At the r²SCAN level, the (110) surface of MoSi (P4/nmm) shows a WF of 4.50 eV. At the r²SCAN level, LaO2Y (01-12) (R-3m, rhombohedral) shows a WF of 2.41 eV. At the r²SCAN level, the (0001) surface of Ba3MoN3 (R-3) shows a WF of 2.40 eV. At the GGA-PBEsol level, ordered RhIn0.5Ga0.5 (102) (P4/mmm, tetragonal) shows a WF of 4.84 eV. According to r²SCAN, Ge2Rh2Tb (001) (I4/mmm, tetragonal) has a WF of 2.66 eV. According to r²SCAN, BTa4Zn (201) (P4/nbm, tetragonal) has a WF of 4.08 eV. According to r²SCAN, Pd4Se (201) (P-42_1c, tetragonal) has a WF of 4.85 eV. At the r²SCAN level, Fe3SiSn (0001) (R-3m, rhombohedral) shows a WF of 4.74 eV.